First-principles data

We ran PET-OMAD-S (machine-learned potential) on Ga6As (space group R-3m) and found that its Voigt–Reuss–Hill shear modulus is 21.54 GPa, its Young's modulus E in the Hill approximation is 55.49 GPa, its elastic stiffness c11 is 78.99 GPa, its elastic stiffness c12 is 33.90 GPa, its elastic stiffness c13 is 25.68 GPa and its elastic stiffness c33 is 66.94 GPa.
We ran r2SCAN on Ti2Pt2GeSi (space group Pmn2_1) and found that its longest center-to-vertex distance in the Ti coordination polyhedron is 3.413 Å.
We ran r2SCAN on WTaSi4 (space group Cmme) and found that its ρ is 9.463 g/cc, its mean nearest-neighbour (NN) spacing is 2.633 Å, its unit-cell edge length a is 4.592 Å, its lattice parameter b is 7.962 Å, its c is 9.159 Å and its mean distance between the tantalum site and the 10 closest atoms is 2.656 Å.
When InAlPAs (space group Pmm2) ((001)-plane biaxial strain: -4.5%) is calculated with GLLB-SC, the calculated lowest direct bandgap is 1.960 eV.
When β1-Cu3Al (space group Fm-3m) is calculated with SevenNet-0 (machine-learned potential), the average volume per atom is 12.4 A^3/atom.
We ran PBEsol on PbTeO3 (space group P2_1/m) (+2% [010] uniaxial strain) and found that its harmonic average of the effective mass of holes over crystal directions is 1.307 m₀.
We ran PBE on MgZnGeSe4 (space group C2/m) and found that its ρ is 4.644 g/cc, its mean nearest-neighbour (NN) spacing is 2.479 Å, its unit-cell edge length a is 13.36 Å, its lattice parameter b is 7.451 Å, its c is 6.974 Å and its lattice angle β of the conventional cell is 99.97 degrees.
We ran PBE on Co2PBr (space group R3m) and found that its electronic density of states near the Fermi level (within about 0.2 eV) is 0.558 states/eV per atom, its mean Fermi velocity ⟨vF⟩ is 3.180 10⁵ m/s, its spin polarisation of the electronic states near the Fermi level is -22.40 % and its maximum local spin moment is 1.712 μ_B.